Calculated properties

HSE06 hybrid DFT gives LiCu2VSe2S2 (space group P2, monoclinic) an average distance between Se and its 4 nearest neighbours of 2.435 Å and an average distance between S and its 4 nearest neighbours of 2.299 Å. r2SCAN meta-GGA gives Cd3Zn3SeOTe4 (space group Cm, monoclinic) an average distance between Se and its 4 nearest neighbours of 2.651 Å and an average distance between O and its 4 nearest neighbours of 2.247 Å. r2SCAN meta-GGA gives Ag2SnSeSTe (space group Cc) an average distance between Se and its 4 nearest neighbours of 2.632 Å and an average distance between S and its 4 nearest neighbours of 2.500 Å. HSE06 hybrid DFT predicts that CuGaSeS (space group Cc, monoclinic) has an average distance between Se and its 4 nearest neighbours of 2.434 Å and an average distance between S and its 4 nearest neighbours of 2.311 Å. HSE06 hybrid DFT gives Ag2ZnSiS2TeSe (space group P1, triclinic) an average distance between Se and its 4 nearest neighbours of 2.542 Å. HSE06 hybrid DFT predicts that Y4SeS3Te2 (space group C2) has an average distance between Se and its 4 nearest neighbours of 2.819 Å and an average distance between S and its 4 nearest neighbours of 2.733 Å. HSE06 hybrid DFT predicts that Mg2Hg2TeSe3 (space group Fmm2, orthorhombic) has an average distance between Se and its 4 nearest neighbours of 2.639 Å. r2SCAN meta-GGA predicts that Cu2HgSiSTe2Se (space group Cm, monoclinic) has an average distance between Se and its 4 nearest neighbours of 2.507 Å and an average distance between Te and its 4 nearest neighbours of 2.607 Å. r2SCAN meta-GGA gives Y4SeS5 (space group Cm, monoclinic) an average distance between Se and its 4 nearest neighbours of 2.876 Å and an average distance between S and its 4 nearest neighbours of 2.746 Å. r2SCAN meta-GGA predicts that K4Na2Li2Te3Se (space group Fmm2, orthorhombic) has an average distance between Se and its 4 nearest neighbours of 2.819 Å. HSE06 hybrid DFT predicts that NaMg2InSeS3 (space group Cm, monoclinic) has an average distance between Se and its 4 nearest neighbours of 2.637 Å and an average distance between S and its 4 nearest neighbours of 2.530 Å. HSE06+D3 predicts that Sc4SeS3Cl4 (space group Fmm2, orthorhombic) has an average distance between Se and its 4 nearest neighbours of 2.661 Å. r2SCAN meta-GGA gives Hg4Zn4Se5S3 (space group P1) an average distance between Se and its 4 nearest neighbours of 2.563 Å. HSE06 hybrid DFT gives LiCuGa2SeS3 (space group Cm, monoclinic) an average distance between Se and its 4 nearest neighbours of 2.439 Å and an average distance between S and its 4 nearest neighbours of 2.328 Å. r2SCAN meta-GGA predicts that Ag2In2Se3S (space group C2, monoclinic) has an average distance between Se and its 4 nearest neighbours of 2.638 Å and an average distance between S and its 4 nearest neighbours of 2.514 Å. r2SCAN meta-GGA predicts that PbCd4Te4Se (space group Imm2, orthorhombic) has an average distance between Se and its 4 nearest neighbours of 2.802 Å.